First-principles data

Calculations on Zn_Ti in a-TiSi (average over sites) with r2SCAN meta-GGA (remark: not checked against measurements; a learned potential made the glass; some hops end in hardly any well; only 2 sites gave a value; sites were chosen for an easy hop of the host's atom) yield a vacancy-mediated migration barrier into an adjacent Ti vacancy of 0.18 eV.
With RPBE on r²SCAN geometries, we obtain for B_Ti in a-Ti47N33O20 (average over sites) (remark: not checked against measurements; a learned potential made the glass; only 2 sites gave a value; sites were chosen for an easy hop of the host's atom) a vacancy-mediated migration barrier into an adjacent Ti vacancy of 0.73 eV.